Within PET-OMAD-S (machine-learned potential), Rb4HCl2Br (space group P2/m) ([100] axis strained uniaxially by +1%) (remark: without LO-TO splitting) is found to have a top zone-centre optical mode of 454 cm^-1.
Within r2SCAN, CsLi2Sb (space group Fm-3m) is found to have an E_form of -0.5 eV atom⁻¹.
Within r2SCAN+rVV10, GeBi4Te7 (space group P-3m1) (remark: without LO-TO splitting) is found to have a top zone-centre optical mode of 152 cm^-1.
Nb2V3Al (space group R-3m) (-2.4% biaxial strain in the (11-20) plane) was studied in r2SCAN+SOC, where its volume equals 15 Å3/atom.
InGa2AlSb3As (space group P1) was studied in HSE06, where its calculated band-gap energy equals 0.9 eV.
InTiAl2Sb4 (space group I-4) was studied in HISS (remark: doubtful), where its calculated band-gap energy equals 1.4 eV.
ordered Mg0.5Hg0.5Se (space group P3m1) was studied in HSE06, where its calculated direct band gap equals 0.942 eV.
Cs2ScAlTe4 (space group C2) (biaxially strained by +2% in the (001) plane) was studied in DD-r2SCANH, where its calculated direct band gap equals 3.781 eV.
Within rSCAN, CsRbLi2I4 (space group Imm2) (+1% biaxial strain in the (100) plane) is found to have a volume of 42 Å3/atom.
ordered Hf0.75Ti0.25P (space group P3m1) (at p = 7.5 GPa) was studied in r2SCAN+SOC, where its volume equals 17 Å3/atom.
BiGaF6 (space group R-3) was studied in PBEsol (remark: without LO-TO splitting), where its top zone-centre optical mode equals 573 cm^-1.
Within HSE06, CdAlSbSe (space group R3m) (biaxially strained by -3.6% in the (0001) plane) is found to have a calculated band-gap energy of 1.1 eV.
Within PBEsol, CuZnIn (space group F-43m) (fixed PtZnIn cell) is found to have a calculated band-gap energy of 0.0 eV.
Within PET-OMAD-S (machine-learned potential), tetragonal MoGe2 is found to have a highest Gamma-point phonon wavenumber of the calculated cell of 250.6 cm^-1.
Ca3GeO5 (space group P-43m) was studied in HSE06, where its volume equals 14 Å3/atom.
Within PET-OMat-S (machine-learned potential), CaYPd2 (space group P4/mmm) is found to have a volume of 22 Å3/atom.